First-principles data

Within PBE0-D3(BJ)//ωB97X-D3(BJ), the gas-phase dissociative ionization e⁻ + AlCpCl2 → AlCpCl⁺ + Cl + 2 e⁻ (remark: not checked against measurements) is found to have a 0 K thermochemical threshold energy of 10.66 eV.

Within LAK with a full core hole on r2SCAN geometries, an O atom (of a hydroxyl; neighbours Ga at 1.93 Å (which has 4 O), In at 2.23 Å (6 O); H at 0.980 Å; 0.98 Å from the defect) at interstitial H (charge +1; as a hydroxyl; nearest metals Ga at 2.5 Å, In at 2.7 Å, Ga at 2.9 Å, Ga at 3.2 Å and In at 3.2 Å) in non-crystalline In-Ga oxide of metal composition In:Ga = 3:1 (broadened by 1 eV, energy scale aligned to the experimental peak of ZnO) (remark: not checked against measurements; a learned potential made the glass) is found to have a height of the only peak in the O K-edge absorption cross-section of 1.58 Mb.

Within ωB97M(2)//PBE0-D3(BJ), the gas-phase reaction Ta(vinyl)Cl4 → TaHCl4 + C2H2 (remark: not checked against measurements) is found to have an enthalpy of reaction at 298 K of 170.5 kJ mol⁻¹.

Within r2SCAN, an O atom (bonded to 3 Ga; 3.56 Å from the defect) at interstitial H (charge -1; as H on metal; nearest metals Ga at 1.6 Å, Zn at 2.1 Å, Ga at 2.7 Å, Ga at 3.1 Å and Ga at 3.2 Å) in In-Ga-Zn oxide (amorphous, 1:2:1 metal atomic ratio) (remark: such values missed their lab check; a learned potential made the glass; usually not the lowest form at this charge; includes a lasting rearrangement of the glass) is found to have a ¹⁷O quadrupolar coupling constant C_Q of 5.33 MHz and an EFG asymmetry parameter η of 0.59.

An H atom (of a hydroxyl; nearest O at 1.003 and 1.61 Å; its O has In at 2.10 Å (which has 6 O), Zn at 2.15 Å (5 O), In at 2.38 Å (5 O)) at an O vacancy holding two H (charge +2; as one H on metal and a hydroxyl; the missing O was bonded to 2 In and 2 Zn; nearest metals In at 2.2 Å, In at 2.6 Å, Zn at 2.7 Å, Zn at 3.0 Å and In at 3.8 Å) in In-Ga-Zn oxide (amorphous, 2:1:2 metal atomic ratio) was studied in r2SCAN (remark: such values missed their lab check, which had only other elements; a learned potential made the glass; the structure isn't a minimum in HSE06), where its C_Q (e²qQ/h) of ²H equals 0.183 MHz and its EFG asymmetry parameter η equals 0.01.

A Zn atom (bonded to 4 O at 1.91 to 2.13 Å) in In-Ga-Zn oxide (amorphous, 2:1:1 metal atomic ratio) (melt-quench model no. 5, without defects) was studied in LAK on r2SCAN geometries (remark: such values missed their lab check; a learned potential made the glass), where its C_Q (e²qQ/h) of ⁶⁷Zn equals 28.6 MHz.

Mg-for-Sn substitution in a freestanding 1T-phase SnS$_{2}$ monolayer was studied in HSE06 (remark: such sites, shapes and spins missed their lab check), where its total spin moment, charge state 0 equals 0.0 Bohr magnetons, its distance from Mg to the nearest S atom, charge state q = 0 equals 2.53 Å, its Bader charge of the Mg atom in charge state 0 equals 1.68 e, its total spin moment, charge state -1 equals 1 Bohr magnetons, its distance from Mg to the nearest S atom, charge state q = -1 equals 2.51 Å and its Bader charge of the Mg atom in charge state -1 equals 1.68 e.

the reaction 3 Rh(acac)3(g) + 4 SiH3N(CH3)2(g) → Rh3Si4(s) + 4 CH3NCH2(g) + 9 CH3CCH(g) + 63/8 CH2CO(g) + 9/4 CO2(g) + 8 H2(g) + 45/8 H2O(g) (acac: acetylacetonate) was studied in ωB97M(2) with measured sublimation enthalpies and rev-vdW-DF2's formation energy of the solid (remark: the same calculation in ωB97M-V missed its lab check), where its reaction enthalpy at 298 K equals 24.61 eV.

a Pca2_1 ZrO$_{2}$ (111) slab in vacuum (5 cation layers) (polarization along c, per 46 Å² cell: 4 H$_{2}$O on each side, 1 H⁺ removed from the positive side and added to the negative side) was studied in one-shot HSE06 on r2SCAN+rVV10 orbitals and geometries (remark: not checked against measurements), where its surface energy γ (mean of both faces, relative to the crystal and free H2O at 0 K) equals -0.18 J m⁻², its E$_{rel}$ w.r.t. monoclinic P21/c bulk and H$_{2}$O(g) at 0 K equals 10.8 meV per cation, its energy of the uncleaved crystal above the bulk monoclinic phase (space group P21/c) equals 62.4 meV per cation and its energy change per cell on H$_{2}$O uptake, relative to the bare film (negative if favourable) equals -8.146 eV.

Within ωB97X-D3(BJ), gaseous GeOI2 (name: diiodooxogermanium) is found to have a zero-point vibrational energy of 0.123 eV.

Within HSE06 on r2SCAN+rVV10 geometries, Al$_{0.67}$Sc$_{0.33}$N in the NaCl (B1) structure containing 16.7% boron on the metal sites (no applied stress, one SQS realization with cell contents Al$_{24}$Sc$_{16}$B$_{8}$N$_{48}$) (remark: this method missed its lab check) is found to have a computed E$_{gap}$ (counting any defect levels) of 2.73 eV.

Sc/Sb co-substituted rutile TiO$_{2}$ (1 Sc and 1 Sb per 8 f.u., each replacing one Ti) (lowest arrangement found, stress-free, space group C2/m, the ideal rutile cell's axes a ≤ b, single domain at 0 K and fixed strain) was studied in LDA (remark: the same calculation in r2SCAN+rVV10 missed its lab check; undoped rutile TiO2 comes out much too soft), where its static relative permittivity ε$_{r}$ (lowest principal value) equals 56.3, its middle principal value of the diagonalised static permittivity tensor equals 91.4 and its ε$_{static}$ (largest eigenvalue) equals 163.

Within ωB97X-D3(BJ), the transition state of the gas-phase reaction Si(CH3)3(NHSi(CH3)3) + Si(NH2)(OSiH3)3 → Si(CH3)3(NHSi(OSiH3)3) + Si(CH3)3(NH2) (singlet path; second reactant: a molecular model of an amino group on oxide; surface modeled: silicon oxynitride) is found to have an incipient H–N bond distance of 1.06 Å and a Mayer bond index for the forming H-N bond of 0.79.

few-layer WSe$_{2}$ (4 layers) with AbA CaC AcA CaC stacking order (stacking listed bottom to top, anions in uppercase) was studied in rev-vdW-DF2 (remark: not checked against measurements), where its vacuum-aligned VBM (upper-side vacuum) equals -5.101 eV and its conduction band minimum relative to the top vacuum level equals -4.029 eV.

HBr* → Br* + H* on Si-terminated NbSi$_{2}$(10$\bar{1}$2) was studied in harmonic transition-state theory on optB88-vdW//rev-vdW-DF2 (remark: the same calculation in rev-vdW-DF2 missed its lab check on barriers; the saddle is mainly another motion than the bond's breaking), where its log10 of the forward rate constant in s⁻¹ at 200 °C equals 11.4, its log10 of the forward rate constant in s⁻¹ at 300 °C equals 11.6, its log10 of the forward rate constant in s⁻¹ at 400 °C equals 11.7, its log10 k$_{b}$ (s⁻¹ per site, unit coverages) at 300 °C equals -2.2 and its log10 of the reaction probability per incident gas molecule at 300 °C equals -0.6.

GeH$_{2}$ on hydroxylated α-cristobalite SiO$_{2}$(101) with 4.9 Q3 silanols per nm² (coverage 0.61 per nm², reacted: GeOH3 (with OH from the surface, on Si)) was studied in ωB97M-V//r2SCAN+rVV10 (remark: the same calculation in r2SCAN+rVV10 missed its lab check; other products may be lower), where its reactive adsorption energy relative to the gas-phase molecule (negative = exothermic) equals -0.71 eV.

Within transition-state theory on rev-vdW-DF2//r2SCAN+rVV10 (no better than guessing on published processes), the initial uptake of AsH3 with no inhibitor on bare buckled-dimer Ge(100)-p(2×2) vs a-SiO$_{2}$ (4.1 OH/nm²) (at 10 Pa precursor) (remark: this method missed its lab check on sticking probabilities; first steps on ideal surfaces, not a film's selectivity; one patch of a glass that a learned potential made; the limits are for a further step that takes 1 s or no time; the slab has a lower form; this approach missed its lab check on selectivity; uptake on bare Ge may be too low) is found to have a lower-limit uptake-rate ratio of bare germanium to SiO$_{2}$ at 400 °C (log10 scale) of 9.3, a lower-limit uptake-rate ratio of bare germanium to SiO$_{2}$ at 500 °C (log10 scale) of 6.4, a lower-limit uptake-rate ratio of bare germanium to SiO$_{2}$ at 600 °C (log10 scale) of 4.2, a log₁₀ of the bare Ge to SiO$_{2}$ uptake-rate ratio at 400 °C (upper limit) of 17.3, a log₁₀ of the bare Ge to SiO$_{2}$ uptake-rate ratio at 500 °C (upper limit) of 15.0 and a log₁₀ of the bare Ge to SiO$_{2}$ uptake-rate ratio at 600 °C (upper limit) of 13.3.

Within r2SCAN, an As dangling bond (backed by one Al, one Ga and one In) with added F near the interface of Al2O3 on As-terminated In0.5Ga0.5As(001) (1.1 Å into the In$_{0.5}$Ga$_{0.5}$As from its upper (001) interface with Al$_{2}$O$_{3}$, arsenic-terminated (interface 1)) (remark: one site in one model; the site was built around H, so may be tight; a lower structure may be missing; the passivant doesn't stay bonded at the defect; the defect moves or rebonds away from this site; not checked against measurements) is found to have a fluorine binding energy (positive when bound, relative to the free atom) for a charge-conserving reaction at q = 0 of 5.59 eV, a fluorine binding energy (positive when bound, relative to the free atom) for a charge-conserving reaction at q = -1 of 5.49 eV, an energy released on binding a free F atom when E$_{F}$ lies at the top of the In$_{0.5}$Ga$_{0.5}$As valence band of 5.31 eV, a binding energy with respect to free atomic fluorine for a mid-gap Fermi level in In$_{0.5}$Ga$_{0.5}$As (positive means favourable) of 5.40 eV and a BE w.r.t. free F atom (positive = bound, E$_{F}$ at In$_{0.5}$Ga$_{0.5}$As CB edge) of 5.50 eV.

LuSi (Cmcm) (at the r2SCAN equilibrium geometry, lattice constants ordered c < a < b) was studied in LAK, where its ballistic conductance per unit area across the (111) plane equals 0.572 ×10¹⁵ S/m².

the gas-phase reaction SiCl3(CH2CH2CH3) + cyclo[NHSiH2NHSiH2] → SiCl2(CH2CH2CH3)(NHSiH2NHSiH2Cl) (second reactant: a molecular model of a silazane ring of two Si; surface modeled: silicon nitride) was studied in ωB97M-V//ωB97X-D3(BJ) (remark: not checked against measurements; a structure keeps a stray imaginary mode), where its ΔH$_{rxn}$ at 298 K equals -122.7 kJ mol⁻¹, its Gibbs free energy change for the reaction at 100 °C and 1 bar equals -62.3 kJ mol⁻¹, its Gibbs free energy change for the reaction at 200 °C and 1 bar equals -44.7 kJ mol⁻¹, its Gibbs free energy change for the reaction at 300 °C and 1 bar equals -26.9 kJ mol⁻¹ and its Gibbs free energy change for the reaction at 400 °C and 1 bar equals -9.1 kJ mol⁻¹.

Within HSE06, interstitial O$_{2}$ in a-InGaZnO with In:Ga:Zn = 2:3:1 (void-adjacent site where it sits as triplet O$_{2}$ in charge state 0, neither O bonded to a metal, E$_{F}$ at the CBM, relative to O$_{2}$ gas) (remark: a learned potential made the glass; not checked against measurements, and a related check on crystals missed; without dispersion; one site in one model) is found to have an E$_{form}$, charge state 0 of 1.23 eV and an E$_{form}$, charge state -1 of 0.39 eV.

An In atom (bonded to 4 O; to 5 O without the defect; 3.84 Å from the defect) at an O vacancy holding one H (charge +1; as H on metal; the missing O was bonded to 1 In, 1 Ga and 2 Zn; nearest metals Ga at 1.7 Å, Zn at 2.1 Å, In at 2.5 Å, Zn at 2.8 Å and Zn at 3.5 Å) in In-Ga-Zn oxide (amorphous, 4:2:3 metal atomic ratio) was studied in HSE06 on r2SCAN geometries (remark: such values missed their lab check, which had only other elements; a learned potential made the glass), where its quadrupole coupling constant C_Q of ¹¹⁵In equals 282 MHz.

Within PBEsol, Mg in hcp Ru at the symmetric tilt grain boundary with boundary plane (11$\bar{2}$1) and rotation axis [1$\bar{1}$00] (Γ = 1/0.84 atoms/nm²) (remark: the same calculation in r2SCAN missed its lab check) is found to have a ΔE$_{seg}$ for the most stable segregation site, bulk Ru substitutional reference (negative = attractive) of -0.63 eV.

An O atom (bonded to 2 In and 2 Zn; 3.76 Å from the defect) at interstitial H (charge +1; as a hydroxyl; nearest metals Zn at 2.5 Å, Zn at 2.6 Å, Zn at 2.6 Å, In at 2.7 Å and In at 3.2 Å) in low-density non-crystalline InGaZnO$_{4}$ (mass density 5.24 g/cm³) was studied in HSE06 on r2SCAN geometries (remark: such values missed their lab check; a learned potential made the glass; includes a lasting rearrangement of the glass), where its ¹⁷O quadrupolar coupling constant C_Q equals 2.74 MHz.

Within scalar-relativistic PBE0, an isolated pair of neutral Al and Cl atoms (lowest electronic state found, head-on collision, by centre-of-mass energy) (remark: not checked against measurements) is found to have a distance of closest approach r$_{0}$ at E = 1 eV of 1.548 Å, a distance of closest approach r$_{0}$ at E = 3 eV of 1.494 Å, a distance of closest approach r$_{0}$ at E = 10 eV of 1.366 Å, a distance of closest approach r$_{0}$ at E = 30 eV of 1.173 Å, a distance of closest approach r$_{0}$ at E = 100 eV of 0.876 Å and a distance of closest approach r$_{0}$ at E = 300 eV of 0.622 Å.

Within HISS, interstitial hydrogen near the Si$_{3}$N$_{4}$/Si(001) heterointerface (depth 1.0 Å in Si (interface 1), bonded to 1 N in charge state +1 and to 1 Si in charge state -1) (remark: one site in one model; shallow levels aren't counted) is found to have a stable defect charge at E$_{F}$ − E$_{V}$ = 0, with E$_{V}$ that of Si of 1 e and a thermodynamically stable charge state for E$_{F}$ at the Si CBM of -1 e.

Within HSE06 on r2SCAN geometries, the O atom (of those within 4 Å) whose 1s level changes most at an O vacancy holding one H (charge +1) in non-crystalline Ga-Zn oxide of metal composition Ga:Zn = 5:1 (remark: such values missed their lab check; a learned potential made the glass; some sites include a lasting rearrangement of the glass) is found to have a mean absolute ¹⁷O NQCC (C_Q) of 6 oxygen sites of 5.18 MHz, a smallest absolute ¹⁷O NQCC (C_Q) of 6 oxygen sites of 4.05 MHz, an unsigned ¹⁷O QCC (C_Q), max. over 6 sites of 6.13 MHz and a ¹⁷O NQCC (C_Q) magnitude scatter (1σ, N = 6 sites) of 0.68 MHz.

Within LAK on r2SCAN geometries, an O atom (bonded to 3 Ga at 1.86 to 1.89 Å) in amorphous In-Ga oxide (In:Ga = 1:5) (defect-free, quenched sample 2) (remark: such values missed their lab check; a learned potential made the glass) is found to have a ¹⁷O quadrupolar coupling constant C_Q of 4.66 MHz.

Within r2SCAN+rVV10, bismuth-site chromium in rhombohedral Bi$_{2}$Te$_{3}$ (R$\bar{3}$m) is found to have a Bader charge of the Cr atom in charge state 0 of 1.05 e and a Bader charge of the Cr atom in charge state -1 of 0.96 e.

Within transition-state theory with Eckart tunneling on PW6B95-D3(BJ)//ωB97X-D3(BJ), TaBr$_{5}$ + CH$_{3}$OH → Ta(CH$_{3}$O)Br$_{4}$ + HBr (gas-phase protonolysis) (remark: the same calculation in ωB97M-V missed its lab check on rates; overstated, as the saddle lies below the reactants) is found to have a log10 of the high-pressure-limit rate constant (cm³ molecule⁻¹ s⁻¹) at 100 °C of -13.8, a log10 of the high-pressure-limit rate constant (cm³ molecule⁻¹ s⁻¹) at 200 °C of -13.9, a log10 of the high-pressure-limit rate constant (cm³ molecule⁻¹ s⁻¹) at 300 °C of -13.8 and a log10 of the high-pressure-limit rate constant (cm³ molecule⁻¹ s⁻¹) at 400 °C of -13.8.

Zn$_{4}$Pd$_{4}$La$_{3}$ (Immm) (r²SCAN geometry, a < b < c setting) was studied in HSE06, where its ballistic conductance per unit area across the (001) plane equals 0.326 ×10¹⁵ S/m², its ballistic conductance per unit area across the (100) plane equals 0.487 ×10¹⁵ S/m², its ballistic conductance per unit area across the (010) plane equals 0.385 ×10¹⁵ S/m², its ballistic conductance per unit area across the (110) plane equals 0.482 ×10¹⁵ S/m², its ballistic conductance per unit area across the (101) plane equals 0.483 ×10¹⁵ S/m² and its ballistic conductance per unit area across the (011) plane equals 0.375 ×10¹⁵ S/m².

A free-standing 0.89 nm thick (111) film of Ir (Fm-3m) (4 atomic layers, 300 K, current along [1-21]) was studied in RPBE on rescaled r2SCAN geometries (remark: not checked against measurements), where its ballistic-limit G/W equals 18.5 G₀/nm, its ballistic conductance normalised to cross-sectional area equals 1.60 ×10¹⁵ S/m², its ballistic conductance per unit area relative to bulk equals 0.808 and its conductivity normalised by its bulk value at the same constant τ equals 0.654.